Computed values

[the RPA on the rivals' mixture (on r²SCAN's orbitals)] Hg1 Se3 Zn2 in Cc: energy above the rivals' mixture by the RPA = 13 meV per atom
[the RPA on the rivals' mixture (on r²SCAN's orbitals)] Cd1 Mg5 S6 in P31m: energy above the rivals' mixture by the RPA = 31 meV per atom
[the RPA on the rivals' mixture (on r²SCAN's orbitals)] Mo1 Zn7 in Fm-3m: energy above the rivals' mixture by the RPA = -12 meV per atom
[the RPA on the rivals' mixture (on r²SCAN's orbitals)] CsLaZnTe3 in Cmcm: energy above the rivals' mixture by the RPA = 7 meV per atom
[the RPA on the rivals' mixture (on r²SCAN's orbitals)] Ga1 O3 Ti1 in P-3: energy above the rivals' mixture by the RPA = 36 meV per atom